DFT results

Within PBEsol, Ga4N3As (P3m1) is found to have a room-temperature resistivity of 49.4 micro-ohm cm.
ZrMo (P4/nmm, No. 129) was studied in PBEsol, where its room-temperature resistivity equals 20.6 micro-ohm cm.
Within r2SCAN, NbWIr₂ (Pmmm, No. 47) is found to have a room-temperature resistivity of 10.7 micro-ohm cm.
Within r2SCAN, Cu7Ge (Fm-3m) (+1.5% shear strain between [110] and [001]) is found to have a room-temperature resistivity of 6.3 micro-ohm cm.